rev-vdW-DF2 run on elementary step SiH3CH3* ⟶ CH3* + SiH3* on CoSi2(111) (Si termination) precovered with 3.6 CO/nm², 1.12 nm² surface supercell finished: C–Si distance in the transition state, breaking bond = 2.45 Å, abs(ν_imag) at the TS, rigid slab = 237 cm^-1, net QTAIM charge on the adsorbate in the transition state = -0.09 e, ZPE correction to the forward barrier = -0.02 eV
DD-RSH-CAM run on zinc blende GeSi, K_Ge (remark: not converged with the cell's size) finished: acceptor ionization energy (-1/0) = 0.65 eV, (-1/0) charge transition level below the CBM = 0.36 eV
PBEsol ΔSCF on r²SCAN+rVV10 geometries run on hydroxylated (0001) surface of α-Al2O3 with a bridging OH density of 15.3 nm⁻², surface O atom (bonded to 2 Al, and to Al of the adsorbate; level with the adsorbate-free surface's top heavy atom) beside the adsorbed product of the step O-AlMe(OiPr)* + H2O → O-Al(OH)(OiPr)* + CH4 (earlier: AlMe2(OiPr) monomer binds at O-H and loses Me as CH4), surface coverage 0.73 nm⁻² (remark: its lab check passed, but had no case like this; the product may have lower forms) finished: BE(O 1s) relative to E_vac of the surface prior to adsorption (single-line experimental calibration) = 533.96 eV, O 1s BE shift from the substrate signal = -0.38 eV
one-shot HSE06 on r²SCAN+rVV10 orbitals and geometries run on a free-standing (101) film of 8 cation layers cut from polar orthorhombic (Pca21) HfO2, polar axis c, with 4 H2O taken up on each face per 36 Å² cell (remark: not checked against measurements; it may have no barrier to the lower form; some molecules are loosely bound and turn easily; sensitive to the arrangement of H; only metastable; the k-mesh can miss a band edge) finished: ionization potential (IP) of the negative polar face = 6.80 eV, E_vac − E_CBM at the negative polar face = 2.43 eV
HSE06 on r²SCAN geometries run on amorphous indium gallium oxide with an atomic In:Ga ratio of 1:2, Ga atom (bonded to 4 O and 1 H; to 4 O without the defect; 1.84 Å from the defect) at an O vacancy holding two H (charge 0; as two H on metals; the missing O was bonded to 3 Ga; nearest metals Ga at 1.9 Å, Ga at 2.3 Å, Ga at 2.7 Å, Ga at 3.0 Å and Ga at 3.3 Å) (remark: such values missed their lab check; a learned potential made the glass; includes a lasting rearrangement of the glass) finished: quadrupole interaction constant C_Q of the ⁷¹Ga nucleus = 22.5 MHz
DFT-HSE06 run on wurtzite GaN (P63mc), Be on Ga's site next to Zn on Ga's site, charge -1, spin 1/2, about C1 symmetry, nucleus: Ga with 4 N at 1.94 to 1.97 Å, 3.45 Å from the atom with the most spin (remark: the isotropic part lacks core polarization) finished: Fermi contact term for ⁶⁹Ga = -15.1 MHz, dipolar hyperfine coupling T(⁶⁹Ga) (A∥ = A_iso + 2T) = 0.51 MHz
DFT-PBEsol run on lone Fe ad-atom directly on AlN(10-10), with no layer in between (remark: the same calculation in r2SCAN+rVV10 missed its lab check on barriers) finished: adatom migration barrier for hopping in the most favourable direction = 0.379 eV, Ea for hopping along the second-fastest diffusion direction = 1.472 eV
r²SCAN+rVV10//rev-vdW-DF2 run on reaction N2H4* → 2 NH2* on Rh(211) precovered with 1.7 (MeCp) per nm², 1.78 nm² surface supercell (remark: the same calculation in rev-vdW-DF2 missed its lab check on clean surfaces' barriers; the layer has a lower arrangement that the search missed; any barrier to entering the layer is left out; the slab's lower magnetic state isn't used) finished: ETS relative to the gas-phase reactant = -1.19 eV
harmonic transition-state theory on optB88-vdW//rev-vdW-DF2 run on reaction H2* → 2 H* on Al-terminated D023-ZrAl3(110) (remark: the same calculation in rev-vdW-DF2 missed its lab check on barriers; DFT didn't follow the whole path) finished: log10 of the forward rate constant in s⁻¹ at 200 °C = 4.4, log10 of the forward rate constant in s⁻¹ at 300 °C = 5.3, log10 of the forward rate constant in s⁻¹ at 400 °C = 5.9, log10 of the site-normalized backward rate constant in s⁻¹ at unit coverages, 300 °C = 4.1, log10 of the fraction of gas-phase collisions with the surface that lead to reaction at 300 °C = -6.0
DFT-r2SCAN run on Ta2N (P-31m), interstitial Cl, another low site, Cl next to 6 Ta and 1 N, host N displaced off the lattice sites, 2.06 Å from the nearest ideal Ta site (remark: not checked against measurements; the lowest interstitial has a host atom off its site, which may take a high barrier to reach) finished: energy relative to the most stable r2SCAN site (Cl with 6 Ta and 1 N neighbors, host N displaced off the lattice sites) excluding zero-point energy = 0.08 eV
r²SCAN-D4/SMD//B3LYP-D4 with no outer waters run on complexation equilibrium [Ba(H2O)9]²⁺ + H3SiO4⁻ ⇌ [Ba(H3SiO4)(H2O)8]⁺ + H2O in water, ligand, in any protonation state: silicate (remark: the same calculation in ωB97M-V/SMD missed its lab check; the method's mean absolute error on like measurements is 10.1 log units) finished: log K for binding at 25 °C = 4.8
ωB97M-V/SMD//B3LYP-D4 run on the aqueous cleavage of the B-O bond of B(OH)2-OSi(OH)3 (a cluster model of borosilicate glass) by water, 1 further explicit water, in pure water, associative path (remark: this method missed its lab check) finished: ΔG‡ at 25 °C (maximum rise in G from the reactants or any prior minimum) = 83.0 kJ mol⁻¹, log10 k (Eyring, per bond, k in s⁻¹, 25 °C, pure water) = -1.8